DFT results

C1 Cd1 Sc2 (P6$_3$/mmc) | r²SCAN (remark: the magnetic order is undecided) | magnetic moment per atom: 0.2 μB per atom
O4 Te1 Zn1 (P2/c) | r2SCAN+rVV10 | magnetic moment per atom: 0.0 μB per atom
Ga2 Rh1 Si2 (C2/m) | r²SCAN | E$_{form}$: -0.2 eV per atom
Co9 Si4 Y1 (I4/mcm) | r²SCAN | E$_{form}$: -0.4 eV per atom